Task: estimate the transition-state theory on HSE06-D3(BJ)//r2SCAN+rVV10 result for the etch step (*CH2)SiF(CH3)2 + HF(g) + NH3(g) → *CH3 + NH3(g) + SiF2(CH3)2(g) (HF breaking the last Si-C back bond, with NH3 as the proton's relay) on α-cristobalite SiO2(101) surface with 4.9 single silanols/nm² (in-plane cell area of 1.63 nm²) (remark: r2SCAN+rVV10 missed its lab check on barriers; a higher saddle may lie on the way).
Answer: log10 of the rate constant of crossing the barrier in s⁻¹ (from the adsorbed state, 25 °C) -16.4, log10 of the rate constant of crossing the barrier in s⁻¹ (from the adsorbed state, 250 °C) -4.0 and log10 of the rate constant of crossing the barrier in s⁻¹ (from the adsorbed state, 600 °C) 2.5

Task: estimate the transition-state theory on RPBE//r2SCAN+rVV10 result for the reaction O2 → O* + O* (dissociative adsorption) on Ir(111) clean surface (surface supercell of 1.02 nm²) (remark: r2SCAN+rVV10 missed its lab check on barriers).
Answer: log10 of the rate constant of crossing the barrier in s⁻¹ (from the adsorbed state, 100 °C) 10.6, log10 of the rate constant of crossing the barrier in s⁻¹ (from the adsorbed state, 200 °C) 11.1, log10 of the rate constant of crossing the barrier in s⁻¹ (from the adsorbed state, 300 °C) 11.5 and log10 of the rate constant of crossing the barrier in s⁻¹ (from the adsorbed state, 400 °C) 11.7

Task: estimate the transition-state theory on ωB97M-V//r2SCAN+rVV10 result for the reaction Ga(CH3)3(g) → Ga(CH3)2* + CH3* (dissociative adsorption; Ga(CH3)2 goes to the N atom and CH3 to the Ga atom) at two bonded surface atoms (bare Ga and bare N) on bare In0.25Ga0.75N(10-10) surface (surface supercell of 1.39 nm²) (remark: r2SCAN+rVV10 missed its lab check on barriers; a barrierless path may exist; one random arrangement of the alloy; the saddle may be that of another motion).
Answer: log10 of the rate constant of crossing the barrier in s⁻¹ (from the adsorbed state, 700 °C) 12.4, log10 of the rate constant of crossing the barrier in s⁻¹ (from the adsorbed state, 900 °C) 12.4 and log10 of the rate constant of crossing the barrier in s⁻¹ (from the adsorbed state, 1100 °C) 12.4

Q: What does transition-state theory on rev-vdW-DF2//r2SCAN+rVV10 give for the etch step (*N)SiF3 + HCl(g) → *NH + SiClF3(g) (HCl breaking the last Si-N back bond; once the site has reacted with 2 HF) on amorphous Si3N4 with 4.3 NH2 and 4.3 NH per nm² (at the Si that starts bonded to F at 1.57, F at 1.58, F at 1.59 and N at 1.68 Å, whose 1.68 Å bond breaks, 1.16 nm² cell) (remark: r2SCAN+rVV10 missed its lab check on barriers; a higher saddle may lie on the way; a proton is already shared or passed in the adsorbed state; its edge-sharing tetrahedra may be unusually reactive; one patch of a glass that a learned potential made; one site of one small amorphous model; the reference surface relaxed to a lower form; the surface is metastable, as it has a lower form)?
A: The log10 of the rate constant of crossing the barrier in s⁻¹ (from the adsorbed state, 25 °C) is -37.2, the log10 of the rate constant of crossing the barrier in s⁻¹ (from the adsorbed state, 250 °C) is -15.8 and the log10 of the rate constant of crossing the barrier in s⁻¹ (from the adsorbed state, 600 °C) is -4.2.

Q: What does transition-state theory on r2SCAN+rVV10 give for the reaction CH3* + H* → CH4(g) (recombinative desorption) at two bonded surface atoms (In-CH3 and N-H) on otherwise clean InN(10-10) surface (surface supercell of 1.61 nm²) (remark: this method missed its lab check on barriers)?
A: The log10 of the rate constant of crossing the barrier in s⁻¹ (400 °C) is -3.8, the log10 of the rate constant of crossing the barrier in s⁻¹ (550 °C) is -0.7 and the log10 of the rate constant of crossing the barrier in s⁻¹ (700 °C) is 1.4.

Task: estimate the transition-state theory on ωB97M-V//r2SCAN+rVV10 result for the ligand transfer F* + SnCl4 → Cl* + SnFCl3, which hands Cl to a top In atom (originally bonded to 3 O and 3 F) on fluorine-terminated bixbyite-type In2O3(111) with a F surface density of 3.4 nm⁻² (cell area 1.78 nm²) (remark: r2SCAN+rVV10 missed its lab check on barriers; a higher saddle may lie on the way; the barrier may be largely the molecule's release from another site; the products lie above the transition state; the reagent may bind far more strongly at the surface's O).
Answer: log10 of the rate constant of crossing the barrier in s⁻¹ (from the adsorbed state, 150 °C) -2.7, log10 of the rate constant of crossing the barrier in s⁻¹ (from the adsorbed state, 250 °C) 0.4 and log10 of the rate constant of crossing the barrier in s⁻¹ (from the adsorbed state, 350 °C) 2.5

Q: What does transition-state theory on r2SCAN+rVV10 give for the reaction O-H* + SiH3(NiPr2) → O-SiH3* + HNiPr2 (first ligand exchange) on Si0.5Ge0.5(100), with OH on each dimer's Si and H on its Ge, on alternate sides of the row (1.22 nm² cell) (remark: this method missed its lab check on barriers; one random arrangement of the alloy)?
A: The log10 of the rate constant of crossing the barrier in s⁻¹ (from the adsorbed state, 100 °C) is 6.5, the log10 of the rate constant of crossing the barrier in s⁻¹ (from the adsorbed state, 200 °C) is 7.7, the log10 of the rate constant of crossing the barrier in s⁻¹ (from the adsorbed state, 300 °C) is 8.4 and the log10 of the rate constant of crossing the barrier in s⁻¹ (from the adsorbed state, 400 °C) is 9.0.

Task: estimate the transition-state theory on r2SCAN+rVV10 result for the reaction W(CO)5* → W(CO)4* + CO* (further dissociation; following W(CO)6 → W(CO)5* + CO*; the grafted W is bonded to four W of the surface) on bare W(110) (1.13 nm² cell) (remark: not checked against measurements).
Answer: log10 of the rate constant of crossing the barrier in s⁻¹ (from the start of the path, 100 °C) 9.0, log10 of the rate constant of crossing the barrier in s⁻¹ (from the start of the path, 200 °C) 9.9, log10 of the rate constant of crossing the barrier in s⁻¹ (from the start of the path, 300 °C) 10.4 and log10 of the rate constant of crossing the barrier in s⁻¹ (from the start of the path, 400 °C) 10.8